Computed values

Ba5Ta4O15 (P-3m1), V on Ta's site, site 2c at 0 0 0.31 by r²SCAN with HSE06 band edges => (+2/+3) thermodynamic transition level above the valence band edge 0.83 eV
tetragonal CuAlS2(110)/cubic PbS(110) heterojunction by r²SCAN+rVV10 with HSE06 band edges (remark: this method missed its lab check) => ΔEc (CuAlS2 relative to PbS) 2.40 eV
AuAsSe (P21/c) by r²SCAN+rVV10 => electric field gradient (EFG) Vzz at gold nuclei 30.9 ×10²¹ V/m², asymmetry parameter η of the Au EFG tensor 0.54, absolute value of eQV_zz/h at the gold nucleus 409 MHz, maximum gold nuclear quadrupole resonance (NQR) frequency 214 MHz
Al4IrNi2Co (No. 166), 193Ir Mössbauer parameters by r2SCAN => quadrupole splitting (QS) at the Ir site 0.23 mm/s, electric field gradient (EFG) Vzz at iridium nuclei 1.49 ×10²¹ V/m², asymmetry parameter η of the Ir EFG tensor 0.00
Bi2IrSe4Cl (C2/m) by r²SCAN+rVV10 => absolute value of eQV_zz/h at the iridium nucleus 174 MHz, maximum iridium nuclear quadrupole resonance (NQR) frequency 94.4 MHz
Pmmn Cu3Al(001) on I41md NbP(001) by r²SCAN+rVV10 (remark: the work of separation and contact potential missed their lab checks) => work of separation per unit area 2.20 J/m2, contact potential difference 0.32 eV
Sr6InAl (I4/mmm) by r2SCAN => plasma energy ħω_p 2.60 eV, RMS Fermi velocity 5.32 ×10⁵ m/s, ρ·λ 43.9 ×10⁻¹⁶ Ω m², lowest plasma frequency ωp 0.69 eV, largest principal value of ωp 3.15 eV, resistivity scaling figure of merit ρλ for the best axis 30.9 ×10⁻¹⁶ Ω m²
Zr4Ag3Au (P4mm) by r2SCAN => electric field gradient (EFG) Vzz at gold nuclei -15.0 ×10²¹ V/m², asymmetry parameter η of the Au EFG tensor 0.00, absolute value of eQV_zz/h at the gold nucleus 199 MHz, maximum gold nuclear quadrupole resonance (NQR) frequency 99.4 MHz
GeSi2O6 (No. 15), T/K = 300 by r2SCAN => upper cut-off frequency enclosing 50% of the integrated spectral thermal conductivity κ(ω) 85 cm^-1, upper cut-off frequency enclosing 90% of the integrated spectral thermal conductivity κ(ω) 279 cm^-1
V2RhAg2Se6 (No. 2) by r2SCAN => Se 4p orbital occupancy per atom 4.5, barycentre of the filled part of the Se 4p band referenced to the valence band edge Ev -3.27 eV
Bi3LuO6 (No. 148), F_O center, crystallographic site 18f, atomic coordinates (0.02, 0.17, 0.87) by r²SCAN with HSE06 band edges => classical NMP hole-capture barrier (initial charge state 0) 0.23 eV, free-to-bound emission peak (radiative hole capture, initial q = 0) 1.16 eV
InAlAs2(001) with an YC2 overlayer by r²SCAN with HSE06 band edges (remark: this method failed its lab check) => electron barrier height 0.52 eV, hole barrier height 0.84 eV
Pt8IrV2 (No. 12) by r²SCAN + SOC => magnetic anisotropy energy density 5.56 MJ/m³, magneto-crystalline anisotropy energy E_MCA 2.8 meV per magnetic atom
Ti(0001) in contact with orthorhombic perovskite-type NaTaO3(010) by r²SCAN+rVV10 (remark: the interface didn't stay intact) => interface distance d_int 1.05 Å
Cd4MgTe5 (No. 160), p-type transport by HSE06 + SOC => S at carrier concentration 1e+21 cm⁻³ and T = 300 K 29 uV/K
BAs(001) with a PtIn2 overlayer by r²SCAN with HSE06 band edges (remark: this method failed its lab check) => electron barrier height 1.02 eV, hole barrier height 0.74 eV